formula	case	method	remark	result
a free-standing (001) film of 6 cation layers cut from monoclinic (P21/c) HfO2	2×1 cell, bare, doped with 1 N for O and 1 F for O per 53 Å² cell, dopants in the middle layers	one-shot HSE06 on r2SCAN+rVV10 orbitals and geometries	not checked against measurements; the k-mesh can miss a band edge	ionization energy of the surface with the higher vacuum level 8.18 eV; depth of the valence band maximum below the lower of the two surface vacuum levels 7.72 eV; electron affinity (EA) at the higher-vacuum-level face 3.22 eV; EA (lower-vacuum-level face) 2.76 eV; theoretical band gap Eg (counting any surface states) 5.0 eV
non-crystalline In2O3	reaction In-O + HCl → In-Cl + H-O of one molecule with one In-O bond, one typical reaction site, bond length 2.24 Å, first shell of the attacked In: 6 O, of the leaving O: 4 In at 90°, 110° and 167° to the bond	r2SCAN+rVV10	this method missed its lab check on reaction energies; a learned potential made the glass; other bonds change too; the search is unsure in glasses with a metal; the molecule falls apart with no barrier; includes a lasting rearrangement of the glass	ΔEr with respect to the isolated gas molecule and the empty glass host (exothermic if < 0) 1.31 eV